{"formula": "CsNbWO6", "sg": "Imma", "xc": "r2SCAN", "nearest neighbours (W–O) [Å]": 1.90, "nearest neighbours (Nb–O) [Å]": 1.96, "nearest neighbours (Cs–O) [Å]": 3.23}
{"formula": "La2Pd2Ge", "sg": "Immm", "xc": "r2SCAN", "volume [Å³ per atom]": 23}
{"formula": "Cs2Ba2TeO6", "sg": "#12", "xc": "r2SCAN", "electron density of states mass [m_e]": 0.52, "effective density of conduction states at 300 K [per cm³]": 9.5e+18, "distance to the next conduction band [eV]": 1.54, "hole mass [m_e]": 2.9, "hole density of states mass [m_e]": 4.3, "effective density of valence states at 300 K [per cm³]": 2.2e+20}
{"formula": "Magnéli phase Ti5O9", "xc": "r2SCAN+U shifted to the HSE06 gap", "refractive index at 589 nm (at 53° from a)": 1.05, "refractive index at 589 nm (at 20° from b)": 2.15, "refractive index at 589 nm (at 52° from a)": 2.44}